First-principles data

| crystal | system | method | remark | result |
|---|---|---|---|---|
| surface step CHCCHCCCH* + O* → CHCCCHCC* + OH* on the (10-11) face of ruthenium | - | optB88-vdW//rev-vdW-DF2 | not checked against measurements | reaction energy for separately adsorbed reactants and products 0.56 eV |
| amorphous Al2O3 with 7.2 OH/nm² | reaction HfCl4 → HfCl3* + Cl*, 1.11 nm² of surface per supercell | r²SCAN+rVV10 | one patch of a glass that a learned potential made; other bonds change too; the slab has a lower form | dTS(Hf–O) of the bond formed in the reaction 2.27 Å; dTS(Cl–Al) of the bond formed in the reaction 2.16 Å; dTS(Hf–Cl) of the bond cleaved in the reaction 3.43 Å; lower bound on the imaginary frequency of the transition state 38 cm⁻¹ |